- pristine Ir(111), surface Ir atom (bonded to 9 Ir, and to Ru of the adsorbate; level with the adsorbate-free surface's top heavy atom) beside intact adsorbed RuCp2, surface coverage 0.98 nm⁻²: r2SCAN+rVV10 (remark: partly dissociated, with a bond stretched by over 18%; at best metastable, as a reacted form is lower) shortest Ir-Ir bond distance 2.68 Å, largest bonded Ir–Ir distance 2.77 Å, length of the Ir-Ru bond to the adsorbed species 2.60 Å